Within HSE06 on r2SCAN geometries, an O atom (neighbours Ga at 1.85 Å (which has 4 O), Ga at 1.87 Å (3 O), Zn at 1.99 Å (4 O); 2.69 Å from the defect) at an O vacancy (charge +1; the missing O was bonded to 1 In, 1 Ga and 2 Zn; nearest metals Ga at 1.8 Å, In at 2.1 Å, Zn at 2.3 Å, Zn at 2.5 Å and In at 3.6 Å) in a-InGaZnO₄ obtained at a quenching rate of 270 K ps⁻¹ (remark: a learned potential made the glass; this form is never the stable one in HSE06) is found to have a net s spin on the atom (in its PAW sphere) of 0.005 electrons and a net p spin on the atom (in its PAW sphere) of 0.037 electrons.
Within HSE06+rVV10 on r2SCAN+rVV10 geometries, one Ta atom on an ideal, vacancy-free hexagonal bilayer SiO₂ film (free-standing) (remark: not checked against measurements; a lower path may be missing; a trap on the path costs more to leave; assumes that the spin changes freely) is found to have a barrier to pass through the sheet from where it lands of 0.86 eV.